First-principles data

α-quartz SiO2 (P3221), substitutional C on the Si site neighboring interstitial O, charge -1, spin 1/2, about C1 symmetry, nucleus: O with 2 Si at 1.58 to 1.71 Å, 2.34 Å from the atom with the most spin
functional: r2SCAN on HSE06 geometries
remark: this charge is never the stable one
quadrupole coupling eQVzz/h of ¹⁷O: -5.11 MHz
net spin on the atom (in its Voronoi cell): 0.043 electrons

m-HfO2, Fe at an interstitial site, charge +2, spin 2, about Ci symmetry, nucleus: O with 4 Hf at 2.17 to 2.28 Å, 2.57 Å from the atom with the most spin, mean of 2 alike
functional: DFT-HSE06
remark: the sign means little, as η is near 1
quadrupole coupling eQVzz/h of ¹⁷O: 1.41 MHz
field-gradient asymmetry η: 0.96

monoclinic ZrO2, substitutional Fe on the Zr site, charge +2, spin 3, about C1 symmetry, nucleus: O with 1 Fe at 1.80 Å and 2 Zr at 2.18 to 2.21 Å, 1.8 Å from the atom with the most spin
functional: r2SCAN on HSE06 geometries
quadrupole coupling eQVzz/h of ¹⁷O: -4.06 MHz
net spin on the atom (in its Voronoi cell): 0.184 electrons

hafnium zirconium oxide (HfZrO4) (Pc), substitutional Ga on the Hf site, polar orthorhombic phase, Hf and Zr in alternate (001) planes, charge -2, spin 1/2, about C1 symmetry, nucleus: O with 1 Ga at 1.96 Å, 1 Hf at 2.07 Å and 1 Zr at 2.09 Å, 1.96 Å from the atom with the most spin
functional: DFT-HSE06
remark: this charge is never the stable one; the sign means little, as η is near 1
quadrupole coupling eQVzz/h of ¹⁷O: -2.45 MHz
field-gradient asymmetry η: 0.98

InGaZnO4 (P2/m), Ag on Ga's site, Ga and Zn ordered in rows, charge +1, spin 1/2, about Cs symmetry, nucleus: O with 1 Ga at 1.86 Å, 1 Ag at 2.00 Å and 1 Zn at 2.02 Å, 3.48 Å from the atom with the most spin, mean of 2 alike
functional: DFT-HSE06
remark: the sign means little, as η is near 1
quadrupole coupling eQVzz/h of ¹⁷O: 6.92 MHz
field-gradient asymmetry η: 0.91

rutile TiO2 (P42/mnm), Cu on Ti's site, charge +2, spin 5/2, about C1 symmetry, nucleus: O with 3 Ti at 1.91 to 2.03 Å, 3.51 Å from the atom with the most spin, mean of 2 alike
functional: PBEsol on HSE06 geometries
remark: a lower, rearranged state exists; not a gapped ground state in this method; the sign means little, as η is near 1
quadrupole coupling eQVzz/h of ¹⁷O: 0.82 MHz

wurtzite ZnO (P63mc), Cu on Zn's site next to a vacancy of Zn, charge +1, spin 2, about C1 symmetry, nucleus: O with 1 Cu at 1.94 Å and 3 Zn at 1.94 to 2.01 Å, 1.94 Å from the atom with the most spin
functional: r2SCAN on HSE06 geometries
remark: the ground state is unsure; sensitive to the k-mesh
quadrupole coupling eQVzz/h of ¹⁷O: 1.08 MHz
net spin on the atom (in its Voronoi cell): 0.103 electrons

zircon-type HfSiO4, O monovacancy neighboring an O monovacancy, charge -1, spin 1/2, about C1 symmetry, nucleus: O with 1 Si at 1.70 Å and 2 Hf at 2.08 to 2.22 Å, 4.08 Å from the atom with the most spin
functional: r2SCAN on HSE06 geometries
remark: this charge is never the stable one; the sign means little, as η is near 1
quadrupole coupling eQVzz/h of ¹⁷O: -2.78 MHz

β-Ga2O3 (C2/m), Ga monovacancy neighboring an O monovacancy, charge 0, spin 1/2, on the Ga site with 4 O at a mean 1.84 Å and the O site with 3 Ga at a mean 1.91 Å, about Cs symmetry, nucleus: O with 2 Ga at 1.96 to 1.98 Å, with the most spin
functional: r2SCAN on HSE06 geometries
quadrupole coupling eQVzz/h of ¹⁷O: -13.7 MHz
net spin on the atom (in its Voronoi cell): 0.886 electrons

sapphire (Al2O3), substitutional In on the Al site, charge -1, spin 1/2, about C3 symmetry, nucleus: O with 3 Al at 1.80 to 1.90 Å and 1 In at 2.10 Å, 2.1 Å from the atom with the most spin, mean of 3 alike
functional: DFT-HSE06
remark: this charge is never the stable one; the sign means little, as η is near 1
quadrupole coupling eQVzz/h of ¹⁷O: 2.11 MHz
field-gradient asymmetry η: 0.94

c-In2O3, substitutional Sn on the In site neighboring an In monovacancy, charge -1, spin 1/2, on the In site with 6 O at a mean 2.18 Å and the In site with 6 O at a mean 2.19 Å, about C1 symmetry, nucleus: O with 4 In at 2.17 to 2.26 Å, 2.73 Å from the atom with the most spin
functional: r2SCAN on HSE06 geometries
remark: this charge is never the stable one
quadrupole coupling eQVzz/h of ¹⁷O: 1.87 MHz
net spin on the atom (in its Voronoi cell): 0.054 electrons

α-quartz GeO2 (P3121), O monovacancy, charge +1, spin 1/2, about C1 symmetry, nucleus: O with 2 Ge at 1.74 Å, 4.43 Å from the atom with the most spin
functional: r2SCAN on HSE06 geometries
remark: this charge is never the stable one
quadrupole coupling eQVzz/h of ¹⁷O: -7.45 MHz
net spin on the atom (in its Voronoi cell): 0.007 electrons